crystal & symmetry & case & theory & interatomic distance of the most elongated Si-O neighbor pair at 6% applied biaxial strain [Å] & interatomic distance of the most elongated Si-O neighbor pair at 6.2% applied biaxial strain [Å] & interatomic distance of the most elongated Si-O neighbor pair at 6.5% applied biaxial strain [Å] & interatomic distance of the most elongated Si-O neighbor pair at 7% applied biaxial strain [Å] & interatomic distance of the most elongated Si-O neighbor pair at 8% applied biaxial strain [Å] & interatomic distance of the most elongated Si-O neighbor pair at 10% applied biaxial strain [Å] \\
\hline
O$_2$Si & P3$_1$21 & low-quartz structure, stretched by the same strain along both in-plane axes of (0001), thickness free to change & r²SCAN & 1.617 & 1.618 & 1.619 & 1.620 & 1.624 & 1.631 \\